DFT results

Calculations on ScAm3O6 (#148) with DFT-r2SCAN yield an average Bader charge of Sc of 2.08 e, an average Bader charge of Am of 2.03 e and an average Bader charge of O of -1.36 e.
With r²SCAN+rVV10, we obtain for ordered Ba0.5Sr0.5Sb2 (#6) a R(450 nm) of 49 %, a R(550 nm) of 44 %, a R(633 nm) of 43 % and a R(650 nm) of 43 %.
Calculations on Mg3Zn2Ga2 (Immm) with DFT-r2SCAN yield an interband contribution to ε2 at 3 eV of 14 and an interband contribution to ε2 at 5 eV of 2.4.
With DFT-r2SCAN, we obtain for AgCrS2 (#160) a hole effective mass mh* in the (001) plane of 2.6 m_0 and an effective mass of holes in the c direction of 1.5 m_0.